Calculated properties

Crystal  System  Method  Remark  IR intensity per cell with the field normal to the surface [km/mol]
otherwise clean Si(001)-2×1  band of the bend of GeH bonded to three Si (2 modes per cell) at the reacting site before the step H* + H* → H2(g) (at neighbouring atoms of two dimers in one row (Si-H and Ge-H)), 2.4 nm² cell  GGA-PBEsol  not checked against measurements  0.0